We ran PW6B95-D3(BJ)//ωB97X-D3(BJ) on the gas-phase formation of In(CH3)2(PH2) and CH4 from In(CH3)3 and PH3 by protonolysis (remark: the same calculation in ωB97M-V missed its lab check on activation energies) and found that its activation enthalpy at 298 K relative to the separated reactants on the singlet surface is 106.7 kJ/mol.